First-principles data

## otherwise H-covered Si(001) with a (2×1) reconstruction, reaction Ga(C2H5)3(g) → Ga(C2H5)2* + C2H5* (dissociative adsorption) at the two atoms of one dimer (bare Si and bare Si), surface cell area 2.36 nm²
RPBE//r2SCAN+rVV10 results
remark: not checked against measurements
precursor-state adsorption energy before reaction (negative = bound): 0.02 eV
product energy referenced to the separated reactants: -1.80 eV

## gas-phase ligand exchange Ir(EtCp)(cod) + Al(CH3)3 → Ir(CH3)(cod) + Al(EtCp)(CH3)2, cod: 1,5-cyclooctadiene
ωB97M-V//ωB97X-D3(BJ) results
remark: not checked against measurements
H(TS) − ΣH(isolated starting reactants) at 298 K for step 1 of 2 on the singlet path: 96.8 kJ/mol

## isolated neutral N–Pb diatomic system, lowest state found, referenced to the free atoms
scalar-relativistic MP2 results
remark: not checked against measurements; lacks spin-orbit coupling, which matters here
interatomic potential at 1.4 Å: 7.309 eV
interatomic potential at 1.5 Å: 3.026 eV
interatomic potential at 1.6 Å: 0.575 eV
interatomic potential at 1.8 Å: -1.113 eV

## isolated neutral As–Cs diatomic system, lowest-energy state found, zero impact parameter, as a function of c.m. collision energy
scalar-relativistic r2SCAN results
remark: not checked against measurements
internuclear separation at closest approach for E = 1 eV: 2.275 Å
internuclear separation at closest approach for E = 3 eV: 2.055 Å
internuclear separation at closest approach for E = 10 eV: 1.784 Å
internuclear separation at closest approach for E = 30 eV: 1.514 Å
internuclear separation at closest approach for E = 100 eV: 1.199 Å
internuclear separation at closest approach for E = 300 eV: 0.924 Å

## reaction Cu(hfac)(vtms)* → Cu(vtms)* + hfac* on Cu(111), hfac: hexafluoroacetylacetonate, vtms: vinyltrimethylsilane, SiC5H12
optB88-vdW//rev-vdW-DF2 results
remark: the same calculation in rev-vdW-DF2 missed its lab check; the top lies below the separated reactants or products
activation barrier relative to the adsorbed reactant: 0.13 eV
energy of the activated complex relative to the reactant in the gas phase: -1.44 eV

## oxygen vacancy with incorporated hydrogen near the interface between amorphous Al₂O₃ and the amorphous InGaZn₄O₇ beneath it, 0.2 Å deep in a-InGaZn₄O₇, measured from interface 2
r²SCAN results
remark: one site in one model; a lower structure may be missing; the passivant doesn't stay bonded at the defect; includes a wider rearrangement of the stack; not checked against measurements
binding energy with respect to atomic H (positive = exothermic binding) at EF = EV of amorphous InGaZn₄O₇: 4.70 eV
energy required to remove the H atom to a free atom, with the Fermi level at midgap of amorphous InGaZn₄O₇: 4.03 eV
E_bind of H (isolated-atom reference, positive = stable against loss of the atom), EF at the amorphous InGaZn₄O₇ CBM: 3.37 eV

## appearance of Cl⁺ from gaseous CHClBr₂ under electron impact (co-products: CHBr₂ + 2 e⁻)
CCSD(T)//ωB97X-D3(BJ) results
thermodynamic threshold energy at 0 K: 16.05 eV

## monoclinic HfO₂ (hafnium oxide) in P2₁/c, monoclinic, tensile loading ∥ [100], lateral and shear stresses relaxed, baddeleyite structure, a < b < c, monoclinic angle β = 100°
r²SCAN results
ε_trans along [010] at ε_axial = +1%: -0.4 %
ε_trans along [010] at ε_axial = +2.5%: -1.0 %
ε_trans along [010] at ε_axial = +5%: -1.7 %
ε_trans along [010] at ε_axial = +7.5%: -2.3 %
ε_trans along [010] at ε_axial = +8.8%: -2.6 %
ε_trans along [010] at ε_axial = +10%: -2.9 %

## hydrogen interstitial defect in amorphous In-Ga-Zn oxide of metal composition In:Ga:Zn = 2:3:1, in charge state +1, bonded as H–O(Zn)(In)2 with O–Zn 2.08 Å and O–In 2.23, 2.28 Å, next O 2.18 Å from H
r²SCAN results
remark: a learned potential made the glass; this method's wavenumbers just missed their lab check
harmonic wavenumber of the O–H stretching mode: 3626 cm-1
O–H bond length: 0.973 Å
net Bader charge of H: 0.61 e

## isolated ZrO₂(111) slab of 8 cation planes built from the cubic P4̄3m phase, uncovered surfaces, symmetry kept fixed
r2SCAN+rVV10 results
remark: not checked against measurements; keeps its phase only while its symmetry is held
mean nearest-neighbor cation–anion distance in cation layer 1 from the face with higher E_vac: 2.182 Å
mean nearest-neighbor cation–anion distance in cation layer 2 from the face with higher E_vac: 2.177 Å
mean nearest-neighbor cation–anion distance in cation layer 3 from the face with higher E_vac: 2.179 Å
mean nearest-neighbor cation–anion distance in cation layer 4 from the face with higher E_vac: 2.178 Å
mean nearest-neighbor cation–anion distance in cation layer 5 from the face with higher E_vac: 2.178 Å
mean nearest-neighbor cation–anion distance in cation layer 6 from the face with higher E_vac: 2.180 Å

## Sc-doped anatase TiO₂ (3 Sc substituting for Ti and 1 interstitial Sc per 16 formula units), minimum-energy configuration among those examined, symmetry P1, at zero applied stress
DD-PBE0 on r2SCAN+rVV10 geometries results
remark: not checked against measurements
calculated bandgap: 3.70 eV

## bare NiSi(010), in the setting Pnma, whose b is the shortest axis, Cl atom (bonded to Si, and to Ni of the surface; one of 2 alike) of intact adsorbed SiHCl3, coverage 0.89 per nm²
r2SCAN on r2SCAN+rVV10 geometries results
remark: the thin slab distorts; the surface is metastable, as it has a lower form; at best metastable, as a reacted form is lower
atoms-in-molecules (AIM) charge on Cl in the ground state: -0.66 e
final-state partial charge on Cl from Bader analysis, including the charge of the core hole: -0.06 e
gain in QTAIM electron population of the adsorbate due to the core hole (exaggerates the charge transfer): 0.59
initial-state Cl 2p3/2 CLS range over like atoms (max − min): 0.08 eV